DFT results

crystal, space group, method, real permittivity ε′ at 633 nm, Im(ε) at 633 nm
Hf3Pd12Al, P4/mmm, r2SCAN meta-GGA, 21, 31
La-Pd-Ga compound La2Pd2Ga3, "C2/m, monoclinic", r2SCAN meta-GGA, -6.3, 19
Cu3NiS4, I-42m, r2SCAN meta-GGA, -6.6, 2.7
BaCaCuGeSi2, "Fmmm, orthorhombic", r2SCAN meta-GGA, 11, 15
RbYAuTe3 (rubidium yttrium gold telluride), "Cmcm, orthorhombic", r2SCAN+rVV10, 5.3, 1.5
V-Rh compound V2Rh3, "Immm, orthorhombic", r2SCAN meta-GGA, 12, 53
CrSiSe2F, "P4/mmm, tetragonal", r2SCAN meta-GGA, -1.4, 4.9
Y8P3Te3Se, "R-3m, rhombohedral", r2SCAN+rVV10, 2.9, 6.3
TiTaCAs, "P63mc, hexagonal", r2SCAN meta-GGA, 1.3, 19
Hf-Ti-Ga compound HfTi2Ga, "P4/mmm, tetragonal", r2SCAN meta-GGA, -3.5, 24
CuAu8Ge2 (copper gold germanide), "C2/m, monoclinic", r2SCAN meta-GGA, -13, 20
Ta-Ni-Rh-Pt compound TaNiRhPt, "I-4m2, tetragonal", r2SCAN meta-GGA, 13, 20